DFT (r2SCAN) gives an O atom (bonded to 3 In; 2.85 Å from the defect) at an O vacancy (charge +2; the missing O was bonded to 3 In and 1 Ga; nearest metals Ga at 2.0 Å, In at 2.3 Å, In at 2.4 Å, In at 2.9 Å and In at 3.5 Å) in amorphous 10:1:1 indium-gallium-zinc oxide (remark: not checked against measurements; a learned potential made the glass; includes a lasting rearrangement of the glass; without the cell's charged background, about 0.2 eV higher per unit of positive charge; with the core hole its sign may differ) an initial-state contribution to the O 1s binding energy shift from the average over O atoms in the defect-free film of 0.10 eV and an initial-state O 1s core-level binding energy shift relative to the same atom in the defect-free structure of 0.39 eV.
DFT (r2SCAN) gives an O atom (neighbours Zn at 1.92 Å (which has 4 O), Zn at 1.97 Å (4 O), Zn at 1.99 Å (4 O), In at 2.22 Å (6 O); 3.55 Å from the defect) at an O vacancy (charge 0; the missing O was bonded to 4 Zn; nearest metals Zn at 1.6 Å, Zn at 1.7 Å, Zn at 1.8 Å, Zn at 2.4 Å and Zn at 3.4 Å) in amorphous indium zinc oxide with an atomic In:Zn ratio of 1:2 (remark: not checked against measurements; a learned potential made the glass; with the core hole its sign may differ) an initial-state contribution to the O 1s binding energy shift from the average over O atoms in the defect-free film of 0.09 eV and an initial-state O 1s core-level binding energy shift relative to the same atom in the defect-free structure of -0.12 eV.
DFT (r2SCAN) predicts that an O atom (bonded to 1 In and 2 Ga; 2.33 Å from the defect) at interstitial H (charge +1; as a hydroxyl; nearest metals Ga at 2.3 Å, In at 2.4 Å, Ga at 2.5 Å, In at 2.7 Å and Ga at 2.8 Å) in amorphous indium gallium oxide with an atomic In:Ga ratio of 1:5 (remark: not checked against measurements; a learned potential made the glass; without the cell's charged background, about 0.2 eV higher per unit of positive charge; with the core hole its sign may differ) has an initial-state contribution to the O 1s binding energy shift from the average over O atoms in the defect-free film of -0.32 eV and an initial-state O 1s core-level binding energy shift relative to the same atom in the defect-free structure of 0.24 eV.
DFT (r2SCAN) gives an O atom (neighbours Ga at 1.88 Å (which has 4 O), Zn at 1.97 Å (4 O), Ga at 2.00 Å (6 O)) in amorphous Ga-Zn oxide (Ga:Zn = 1:1) (defect-free, quenched sample 7) (remark: not checked against measurements; a learned potential made the glass) an initial-state contribution to the O 1s binding energy shift from the average over O atoms in the defect-free film of -0.01 eV.
DFT (r2SCAN) predicts that an O atom (bonded to 2 In and 2 Ga; 2.88 Å from the defect) at an O vacancy with one H 2.9 Å away (charge -1; as H on metal; the missing O was bonded to 1 In, 1 Ga and 2 Zn; the metals nearest to the vacant site are Ga at 1.7 Å, In at 1.9 Å, Zn at 2.2 Å, Zn at 2.3 Å and In at 3.6 Å) in amorphous 3:2:1 indium-gallium-zinc oxide (remark: not checked against measurements; a learned potential made the glass; it may ionize in a larger cell; metals trap two of the electrons, and in HSE06 such forms are almost never as stable as charge +1; without the cell's charged background, about 0.2 eV higher per unit of positive charge; with the core hole its sign may differ) has an initial-state contribution to the O 1s binding energy shift from the average over O atoms in the defect-free film of -0.03 eV and an initial-state O 1s core-level binding energy shift relative to the same atom in the defect-free structure of -0.27 eV.
DFT (r2SCAN) gives an O atom (bonded to 4 In; 3.14 Å from the defect) at an O vacancy (charge 0; the missing O was bonded to 2 In and 1 Zn; nearest metals Zn at 1.7 Å, In at 2.1 Å, In at 2.5 Å, Zn at 2.7 Å and In at 3.0 Å) in amorphous indium zinc oxide with an atomic In:Zn ratio of 5:1 (remark: not checked against measurements; a learned potential made the glass; it may ionize in a larger cell; with the core hole its sign may differ) an initial-state contribution to the O 1s binding energy shift from the average over O atoms in the defect-free film of -0.30 eV and an initial-state O 1s core-level binding energy shift relative to the same atom in the defect-free structure of -0.26 eV.
DFT (r2SCAN) predicts that an O atom (bonded to 3 Ga and 1 Zn; to 3 Ga without the defect; 2.80 Å from the defect) at an O vacancy holding one H (charge -1; as H on metal; the missing O was bonded to 3 Ga; nearest metals Ga at 1.6 Å, Ga at 1.7 Å, Ga at 2.1 Å, Ga at 3.2 Å and Ga at 3.6 Å) in amorphous gallium zinc oxide with an atomic Ga:Zn ratio of 5:1 (remark: not checked against measurements; a learned potential made the glass; metals trap two of the electrons; without the cell's charged background, about 0.2 eV higher per unit of positive charge; with the core hole its sign may differ) has an initial-state contribution to the O 1s binding energy shift from the average over O atoms in the defect-free film of -0.03 eV and an initial-state O 1s core-level binding energy shift relative to the same atom in the defect-free structure of 0.09 eV.
DFT (r2SCAN) predicts that an O atom (bonded to 3 Ga; 3.14 Å from the defect) at interstitial H (charge +1; as a hydroxyl; nearest metals Ga at 2.3 Å, Ga at 2.4 Å, Zn at 2.5 Å, Zn at 2.6 Å and Ga at 3.1 Å) in amorphous 1:4:1 indium-gallium-zinc oxide (remark: not checked against measurements; a learned potential made the glass; without the cell's charged background, about 0.2 eV higher per unit of positive charge; with the core hole its sign may differ) has an initial-state contribution to the O 1s binding energy shift from the average over O atoms in the defect-free film of 0.79 eV and an initial-state O 1s core-level binding energy shift relative to the same atom in the defect-free structure of 0.06 eV.
DFT (r2SCAN) predicts that an O atom (bonded to 1 In and 3 Zn; 3.72 Å from the defect) at an O vacancy (charge +2; the missing O was bonded to 1 In, 1 Ga and 2 Zn; nearest metals Zn at 2.2 Å, Zn at 2.4 Å, Ga at 2.5 Å, In at 2.6 Å and Ga at 3.5 Å) in am-InGaZnO4 (remark: not checked against measurements; a learned potential made the glass; without the cell's charged background, about 0.2 eV higher per unit of positive charge; with the core hole its sign may differ) has an initial-state contribution to the O 1s binding energy shift from the average over O atoms in the defect-free film of 0.00 eV and an initial-state O 1s core-level binding energy shift relative to the same atom in the defect-free structure of 0.10 eV.
DFT (r2SCAN) gives an O atom (bonded to 2 In and 1 Zn; 3.59 Å from the defect) at an O vacancy holding one H (charge +1; as H on metal; the missing O was bonded to 1 In and 2 Zn; nearest metals Zn at 1.8 Å, In at 2.1 Å, Zn at 2.4 Å, Zn at 3.4 Å and Zn at 3.5 Å) in amorphous indium zinc oxide with an atomic In:Zn ratio of 1:1 (remark: not checked against measurements; a learned potential made the glass; the structure isn't a minimum in HSE06; without the cell's charged background, about 0.2 eV higher per unit of positive charge; with the core hole its sign may differ) an initial-state contribution to the O 1s binding energy shift from the average over O atoms in the defect-free film of -0.06 eV and an initial-state O 1s core-level binding energy shift relative to the same atom in the defect-free structure of 0.17 eV.
DFT (r2SCAN) predicts that an O atom (bonded to 2 In and 1 Ga; to 3 In and 1 Ga without the defect; 2.31 Å from the defect) at an O vacancy (charge +2; the missing O was bonded to 2 In and 1 Ga; nearest metals Ga at 2.1 Å, In at 2.2 Å, In at 2.3 Å, In at 3.2 Å and Zn at 3.3 Å) in amorphous In-Ga-Zn oxide (In:Ga:Zn = 3:1:1) (remark: not checked against measurements; a learned potential made the glass; includes a lasting rearrangement of the glass; without the cell's charged background, about 0.2 eV higher per unit of positive charge; with the core hole its sign may differ) has an initial-state contribution to the O 1s binding energy shift from the average over O atoms in the defect-free film of 0.07 eV and an initial-state O 1s core-level binding energy shift relative to the same atom in the defect-free structure of 0.08 eV.
DFT (r2SCAN) predicts that an O atom (bonded to 1 In and 3 Zn; to 1 In and 2 Zn without the defect; 2.71 Å from the defect) at interstitial H (charge -1; as a hydroxyl; nearest metals Zn at 2.3 Å, Zn at 2.4 Å, Zn at 2.5 Å, In at 2.5 Å and Zn at 2.8 Å) in amorphous In-Ga-Zn oxide (In:Ga:Zn = 5:1:6) (remark: not checked against measurements; a learned potential made the glass; it may ionize in a larger cell; metals trap two of the electrons, and in HSE06 such forms are almost never as stable as charge +1; without the cell's charged background, about 0.2 eV higher per unit of positive charge; with the core hole its sign may differ) has an initial-state contribution to the O 1s binding energy shift from the average over O atoms in the defect-free film of -0.37 eV and an initial-state O 1s core-level binding energy shift relative to the same atom in the defect-free structure of -0.16 eV.
DFT (r2SCAN) gives an O atom (bonded to 4 In; 3.16 Å from the defect) at interstitial H (charge -1; as H on metal; nearest metals In at 1.9 Å, In at 2.7 Å, In at 2.9 Å, In at 3.1 Å and In at 3.2 Å) in am-In2O3 (remark: not checked against measurements; a learned potential made the glass; usually not the lowest form at this charge; without the cell's charged background, about 0.2 eV higher per unit of positive charge; with the core hole its sign may differ) an initial-state contribution to the O 1s binding energy shift from the average over O atoms in the defect-free film of 0.01 eV and an initial-state O 1s core-level binding energy shift relative to the same atom in the defect-free structure of -0.06 eV.
DFT (r2SCAN) gives an O atom (bonded to 1 Ga and 2 Zn; to 1 In, 1 Ga and 2 Zn without the defect; 3.10 Å from the defect) at two interstitial H from a split H2 (charge 0; as one H on metal and a hydroxyl; the metals nearest to either H are Zn at 1.6 Å, Zn at 2.5 Å, In at 2.6 Å, In at 2.6 Å and In at 2.8 Å) in amorphous 1:1:2 indium-gallium-zinc oxide (remark: not checked against measurements; a learned potential made the glass; with the core hole its sign may differ) an initial-state contribution to the O 1s binding energy shift from the average over O atoms in the defect-free film of 0.07 eV and an initial-state O 1s core-level binding energy shift relative to the same atom in the defect-free structure of -0.19 eV.
DFT (r2SCAN) predicts that an O atom (bonded to 1 In and 3 Zn; 2.51 Å from the defect) at an O vacancy holding one H (charge -1; as H on metal; the missing O was bonded to 1 In and 2 Zn; nearest metals Zn at 1.2 Å, In at 1.8 Å, Zn at 2.0 Å, Zn at 3.2 Å and Zn at 3.3 Å) in amorphous 2:1:3 indium-gallium-zinc oxide (remark: not checked against measurements; a learned potential made the glass; it may ionize in a larger cell; metals trap two of the electrons, and in HSE06 such forms are almost never as stable as charge +1; without the cell's charged background, about 0.2 eV higher per unit of positive charge; with the core hole its sign may differ) has an initial-state contribution to the O 1s binding energy shift from the average over O atoms in the defect-free film of -0.29 eV and an initial-state O 1s core-level binding energy shift relative to the same atom in the defect-free structure of -0.17 eV.
DFT (r2SCAN) gives an O atom (bonded to 3 In; to 3 In and 1 Ga without the defect; 2.15 Å from the defect) at an O vacancy holding one H (charge +1; as H on metal; the missing O was bonded to 3 In and 1 Ga; nearest metals Ga at 1.9 Å, In at 2.1 Å, In at 2.3 Å, In at 2.7 Å and In at 3.6 Å) in amorphous In-Ga oxide (In:Ga = 1:2) (remark: not checked against measurements; a learned potential made the glass; without the cell's charged background, about 0.2 eV higher per unit of positive charge; with the core hole its sign may differ) an initial-state contribution to the O 1s binding energy shift from the average over O atoms in the defect-free film of -0.21 eV and an initial-state O 1s core-level binding energy shift relative to the same atom in the defect-free structure of 0.07 eV.
DFT (r2SCAN) predicts that an O atom (bonded to 2 In, 1 Ga and 1 Zn; 3.40 Å from the defect) at interstitial H (charge +1; as a hydroxyl; nearest metals Zn at 2.4 Å, In at 2.5 Å, Zn at 2.5 Å, In at 2.6 Å and Zn at 2.7 Å) in amorphous In-Ga-Zn oxide (In:Ga:Zn = 1:1:4) (remark: not checked against measurements; a learned potential made the glass; includes a lasting rearrangement of the glass; without the cell's charged background, about 0.2 eV higher per unit of positive charge; with the core hole its sign may differ) has an initial-state contribution to the O 1s binding energy shift from the average over O atoms in the defect-free film of 0.21 eV and an initial-state O 1s core-level binding energy shift relative to the same atom in the defect-free structure of 0.20 eV.
DFT (r2SCAN) predicts that an O atom (bonded to 2 Ga and 1 Zn; 3.51 Å from the defect) at interstitial H (charge +1; as a hydroxyl; nearest metals Zn at 2.3 Å, Ga at 2.4 Å, Ga at 2.9 Å, Zn at 3.0 Å and Ga at 3.1 Å) in amorphous Ga-Zn oxide (Ga:Zn = 2:1) (remark: not checked against measurements; a learned potential made the glass; includes a lasting rearrangement of the glass; without the cell's charged background, about 0.2 eV higher per unit of positive charge; with the core hole its sign may differ) has an initial-state contribution to the O 1s binding energy shift from the average over O atoms in the defect-free film of 0.11 eV and an initial-state O 1s core-level binding energy shift relative to the same atom in the defect-free structure of -0.06 eV.
DFT (r2SCAN) predicts that an O atom (bonded to 1 Ga and 3 Zn; 3.04 Å from the defect) at an O vacancy holding one H (charge -1; as H on metal; the missing O was bonded to 1 Ga and 3 Zn; nearest metals Ga at 1.8 Å, Zn at 2.1 Å, Zn at 2.2 Å, Zn at 2.8 Å and Zn at 3.2 Å) in amorphous gallium zinc oxide with an atomic Ga:Zn ratio of 1:2 (remark: not checked against measurements; a learned potential made the glass; metals trap two of the electrons, and in HSE06 such forms are almost never as stable as charge +1; without the cell's charged background, about 0.2 eV higher per unit of positive charge; with the core hole its sign may differ) has an initial-state contribution to the O 1s binding energy shift from the average over O atoms in the defect-free film of 0.60 eV and an initial-state O 1s core-level binding energy shift relative to the same atom in the defect-free structure of 0.20 eV.
DFT (r2SCAN) gives an O atom (of a hydroxyl; neighbours Zn at 2.06 Å (which has 4 O), Zn at 2.18 Å (4 O), In at 2.35 Å (6 O); H at 0.969 Å; 0.97 Å from the defect) at an O vacancy holding two H (charge +2; as one H on metal and a hydroxyl; the missing O was bonded to 3 In and 1 Zn; nearest metals In at 2.1 Å, In at 2.3 Å, Zn at 2.3 Å, In at 2.6 Å and Ga at 3.3 Å) in amorphous 4:1:1 indium-gallium-zinc oxide (remark: not checked against measurements; a learned potential made the glass; without the cell's charged background, about 0.2 eV higher per unit of positive charge; with the core hole its sign may differ) an initial-state contribution to the O 1s binding energy shift from the average over O atoms in the defect-free film of 1.25 eV and an initial-state O 1s core-level binding energy shift relative to the same atom in the defect-free structure of 1.99 eV.
DFT (r2SCAN) gives an O atom (bonded to 1 Ga and 2 Zn; to 1 Ga and 3 Zn without the defect; 3.69 Å from the defect) at interstitial H (charge -1; as a hydroxyl; nearest metals Ga at 2.3 Å, Zn at 2.6 Å, Zn at 2.7 Å, Ga at 2.7 Å and Ga at 3.4 Å) in amorphous gallium zinc oxide with an atomic Ga:Zn ratio of 1:5 (remark: not checked against measurements; a learned potential made the glass; metals trap two of the electrons, and in HSE06 such forms are almost never as stable as charge +1; without the cell's charged background, about 0.2 eV higher per unit of positive charge; with the core hole its sign may differ) an initial-state contribution to the O 1s binding energy shift from the average over O atoms in the defect-free film of -0.23 eV and an initial-state O 1s core-level binding energy shift relative to the same atom in the defect-free structure of -0.10 eV.
DFT (r2SCAN) gives an O atom (bonded to 4 In; 3.16 Å from the defect) at interstitial H (charge -1; as a hydroxyl; nearest metals Zn at 2.4 Å, Zn at 2.6 Å, In at 2.7 Å, In at 2.8 Å and In at 2.8 Å) in amorphous indium zinc oxide with an atomic In:Zn ratio of 2:1 (remark: not checked against measurements; a learned potential made the glass; it may ionize in a larger cell; metals trap two of the electrons, and in HSE06 such forms are almost never as stable as charge +1; without the cell's charged background, about 0.2 eV higher per unit of positive charge; with the core hole its sign may differ) an initial-state contribution to the O 1s binding energy shift from the average over O atoms in the defect-free film of 0.60 eV and an initial-state O 1s core-level binding energy shift relative to the same atom in the defect-free structure of 0.03 eV.
DFT (r2SCAN) predicts that an O atom (bonded to 2 Ga and 1 Zn; 3.01 Å from the defect) at an O vacancy (charge +2; the missing O was bonded to 2 Ga and 1 Zn; nearest metals Ga at 2.0 Å, Zn at 2.5 Å, Zn at 3.1 Å, Ga at 3.2 Å and Zn at 3.4 Å) in amorphous 1:3:6 indium-gallium-zinc oxide (remark: not checked against measurements; a learned potential made the glass; includes a lasting rearrangement of the glass; without the cell's charged background, about 0.2 eV higher per unit of positive charge; with the core hole its sign may differ) has an initial-state contribution to the O 1s binding energy shift from the average over O atoms in the defect-free film of 0.04 eV and an initial-state O 1s core-level binding energy shift relative to the same atom in the defect-free structure of 0.16 eV.
DFT (r2SCAN) predicts that an O atom (neighbours Zn at 1.92 Å (which has 4 O), Zn at 1.95 Å (3 O), Zn at 1.98 Å (4 O), Zn at 2.05 Å (4 O); 2.71 Å from the defect) at an O vacancy (charge 0; the missing O was bonded to 1 In and 3 Zn; nearest metals Zn at 1.5 Å, Zn at 1.5 Å, In at 2.1 Å, Zn at 2.5 Å and Zn at 3.0 Å) in amorphous In-Zn oxide (In:Zn = 1:3) (remark: not checked against measurements; a learned potential made the glass; it may ionize in a larger cell; with the core hole its sign may differ) has an initial-state contribution to the O 1s binding energy shift from the average over O atoms in the defect-free film of -0.06 eV and an initial-state O 1s core-level binding energy shift relative to the same atom in the defect-free structure of 0.15 eV.